Simulation summary

r2SCAN+rVV10 gives EtOH adsorbed on hydroxylated monoclinic HfO2(001), with 7.6 bridging OH per nm² (associative (non-dissociative) adsorption at 0.95 nm⁻²) (remark: not checked against measurements) an energy of adsorption, negative when adsorption is favorable of -1.22 eV.
ωB97M-V//ωB97X-D3(BJ) gives gas-phase MoOBr4 fragmenting into MoOBr3 and atomic bromine (remark: not checked against measurements) a BDE(0 K) of 1.04 eV.
rev-vdW-DF2 gives Ru(cyclo[CH2CHCHCHCHCH])(cymene) adsorbed on Ru(10-15) (cymene: p-cymene) a shortest adsorbate-surface Ru-Ru bond length of 2.51 Å, a d(C_ads–Ru_surf), shortest of 2.16 Å, a d_max(C-C) within the adsorbate of 1.54 Å, a maximum Ru–C bond distance in the adsorbate of 2.53 Å and an internal Ru-H bond length of the adsorbate of 1.95 Å.
HSE06 on r2SCAN+rVV10 geometries predicts that wurtzite-type GaN with indium substituted on 33.3% of the cation sites (ε = +3% (biaxial), (0001) film, Ga32In16N48 SQS supercell, collective wurtzite-to-wurtzite inversion via the layered-hexagonal geometry) has a calculated VBM–CBM gap (at the transition state) of 2.05 eV.
ωB97M-V/SMD//B3LYP-D4 gives the aqueous cleavage of the P-O bond of PO(OH)2-OPO(OH)2 (a cluster model of phosphosilicate glass) by F⁻ (3 added explicit waters, c(etchant) = 1 mol/L, along the associative path) (remark: this method missed its lab check) a ΔE‡_elec(gas) contribution to ΔG‡ (25 °C) of 110.5 kJ/mol, a contribution of implicit solvation to the free energy of activation at 25 °C of -30.9 kJ/mol, a ΔZPE term of the free-energy barrier ΔG‡ at 25 °C of -1.3 kJ/mol, a thermal correction to ΔH‡ at 25 °C (ZPE not included) of 1.8 kJ/mol and a ΔG‡ − ΔH‡ at 25 °C (entropic term, −TΔS‡) of -3.0 kJ/mol.
r2SCAN+rVV10 predicts that a capacitor at V = 0 (film: wurtzite Al0.75Y0.25N (0001), both electrodes: NbN (111) with N termination) (8 cation monolayers, alloy ordered with zigzag chains of the minor cation, misfit taken up by straining the rocksalt NbN, atomically abrupt interfaces, no domain walls, numbering starts at the interface with negative polarization charge) (remark: not checked against measurements; the electrode is strained by up to 7.4%; an electrode reconstructed) has a mean Bader charge per cation in cation plane 1 of 2.30 e, a mean Bader charge per cation in cation plane 2 of 2.28 e, a mean Bader charge per cation in cation plane 3 of 2.27 e, a mean Bader charge per cation in cation plane 4 of 2.28 e, a mean Bader charge per cation in cation plane 5 of 2.28 e and a mean Bader charge per cation in cation plane 6 of 2.28 e.
r2SCAN on r2SCAN+rVV10 geometries predicts that a Ge atom (in F3Ge; bonded to 3 F, and to Cu of the surface) of reacted GeF4 (split into F3Ge (on Cu) and F (on Cu)) on uncovered (111) face of copper (surface coverage 1.14 nm⁻²) (remark: other products may be lower) has a Ge Bader charge (ground state) of 1.67 e, a Q_Bader of Ge (final state, incl. core-hole charge) of 1.87 e and an increase in the adsorbate's Bader electron population with the core hole (an overestimate of the charge transfer) of 0.70.
HSE06 ΔSCF on r2SCAN+rVV10 geometries gives a C atom (in C9H24HfN3; bonded to 3 H and N; one of 3 alike) of the adsorbed product of the step O-H* + Hf(NEtMe)4 → O-Hf(NEtMe)3* + HNEtMe on (2×1)-reconstructed Ge(100) surface with one Ge–OH and one Ge–H per dimer, all Ge–OH on the same side of the row (surface coverage 0.78 nm⁻²) (remark: its lab check passed, but had no case like this; the product may have lower forms) an EB(C 1s) (adsorbate-free surface E_vac = 0, calibrated to one experimental line) of 290.47 eV.
LAK on r2SCAN geometries predicts that an In atom (bonded to 5 O; to 4 O without the defect; 3.32 Å from the defect) at interstitial H (charge -1; as H on metal; nearest metals Zn at 1.6 Å, In at 2.0 Å, Ga at 2.9 Å, Ga at 3.1 Å and In at 3.3 Å) in low-density amorphous structure of InGaZnO4 at 5.24 grams per cubic centimetre (remark: such values missed their lab check, which had only other elements; a learned potential made the glass; usually not the lowest form at this charge) has a ¹¹⁵In quadrupolar coupling constant C_Q of 377 MHz.
ωB97M-V//ωB97X-D3(BJ) gives gaseous AlFBr (name: bromofluoroaluminium) an AIE of 7.95 eV.
r²SCAN gives Si migration by the interstitial mechanism in Ta (space group Im-3m) (remark: not checked against measurements) a dissolution energy of Si at the rate-limiting saddle point (reference: bulk silicon) of 2.66 eV.
GGA-PBEsol predicts that Ru3 adsorbed on CH3-terminated α-cristobalite SiO2(101) (4.9 Si-CH3/nm²) (lowest-energy isomer identified, without surface reaction) (remark: the same calculation in r2SCAN+rVV10 missed its lab check; may include a change of the surface itself; rests on an intact structure that is metastable against reacting with the surface) has an E_(N−1) + E1 − EN (adsorbed clusters and isolated adatom) of 3.41 eV.
r²SCAN gives tetragonal (P42/nmc) HfO2 with Si on 3.12% of the cation sites and uncompensated vacancies on 3.12% of the O sites (stress-free, one quasi-random Hf31SiO62 cell) (remark: the same calculation in r2SCAN+rVV10 missed its lab check; the tetragonal cell has distorted in this method) a ΔE relative to the polar Pca2_1 phase of 33.6 meV per formula unit.
HSE gives P on the Si site (PSi) in zircon-type hafnium silicate (charge -2, spin 1/2, about C1 symmetry, nucleus: Hf with 8 O at 2.03 to 2.29 Å, 3.47 Å from the atom with the most spin) (remark: this charge is never the stable one; the isotropic part lacks core polarization) a ¹⁷⁷Hf principal hyperfine coupling constant (smallest in magnitude) of -4.30 MHz, a principal component of A(¹⁷⁷Hf) with the second-largest magnitude of -4.57 MHz and a ¹⁷⁷Hf principal hyperfine coupling constant (largest in magnitude) of -5.07 MHz.
ωB97M-V without VV10//ωB97X-D3(BJ) predicts that gaseous BBrI (name: bromoiodoboron) has a μ of 0.48 D.
transition-state theory on optB88-vdW//r2SCAN+rVV10 gives Mo(CO)6 adsorbed on native oxide of molybdenum, modeled as amorphous MoO3 with 4.1 OH per nm² (A = 1.46 nm², P = 10 Pa) (remark: not checked against measurements; one patch of a glass that a learned potential made) a log10 of the fractional coverage of physisorbed or chemisorbed intact molecules in equilibrium with the gas at 250 °C, not counting reactions of -5.6.
PBE0-D3(BJ)//ωB97X-D3(BJ) gives the gas-phase ion-pair formation e⁻ + iPrOH → CH3CH(CH2)OH⁺ (rearranged) + H⁻ + e⁻ (parent molecule: isopropanol) (remark: not checked against measurements) a thermochemical threshold at 0 K of 9.34 eV.
ωB97X-D3(BJ) gives the reactant complex (RC) for the ligand-exchange reaction NbBr5 + AlI3 → NbBr4I + AlBrI2 in the gas phase (in the singlet electronic state) a d(Al–Br) for the bond formed by the reaction of 2.50 Å and a Mayer bond order for the aluminum–bromine bond established in the course of the reaction of 0.58.
HSE06 on r2SCAN geometries gives an O atom (bonded to 2 Ga; to 1 In and 2 Ga without the defect; 2.47 Å from the defect) at an O vacancy (charge 0; the missing O was bonded to 1 In and 2 Ga; nearest metals Ga at 2.0 Å, In at 2.0 Å, Ga at 2.7 Å, Ga at 3.2 Å and In at 3.5 Å) in amorphous In-Ga oxide (In:Ga = 3:1) (remark: such values missed their lab check; a learned potential made the glass) a ¹⁷O C_Q of -4.81 MHz.
r²SCAN predicts that a Ga atom (bonded to 5 O; to 4 O without the defect; 3.77 Å from the defect) at an O vacancy holding one H (charge +1; as H on metal; the missing O was bonded to 3 Ga; nearest metals Ga at 1.7 Å, Ga at 1.9 Å, Ga at 2.1 Å, Ga at 3.3 Å and Ga at 3.4 Å) in a-Ga2O3 (remark: such values missed their lab check; a learned potential made the glass) has a NQCC C_Q for Ga-71 of 7.9 MHz and a quadrupole asymmetry parameter η of 0.25.
harmonic transition-state theory on optB88-vdW//rev-vdW-DF2 predicts that the reaction TiBr3* → TiBr2* + Br* on Si-terminated TiSi(210) (axes b < c < a) (remark: the same calculation in rev-vdW-DF2 missed its lab check on barriers) has a 200 °C forward rate constant, log10(k/s⁻¹) of 7.3, a 300 °C forward rate constant, log10(k/s⁻¹) of 8.2, a 400 °C forward rate constant, log10(k/s⁻¹) of 8.9 and a base-10 logarithm of the per-site reverse rate constant in s⁻¹ at 300 °C and unit coverages of 11.7.
ωB97M-V//ωB97X-D3(BJ) predicts that removal of one neutral fluorine atom from gaseous ScF3⁻ to leave ScF2⁻ (remark: not checked against measurements) has a 0 K dissociation energy of 6.58 eV.
a collision-limit estimate on ωB97M-V//PBE0-D3(BJ) with Lindemann falloff gives the gas-phase reaction Zn(iPr-amd)(C2H5) → Zn(C2H5) + iPr-amd (iPr-amd: N,N'-diisopropylacetamidinate) (remark: not checked against measurements) a log10 of the upper-bound rate coefficient in s⁻¹ (300 °C, 100 Pa N2 buffer gas) of -12.7.
HSE06-D3//r2SCAN+rVV10 gives CF3 adsorbed on Si(100)-(2×1) with one OH and one H per dimer, all OH on the same side of the row (associative (non-dissociative) adsorption at 0.85 nm⁻²) (remark: not checked against measurements; at best metastable, as a reacted form is lower in r2SCAN+rVV10; a bond of the surface opens) an energy of adsorption, negative when adsorption is favorable of -0.83 eV.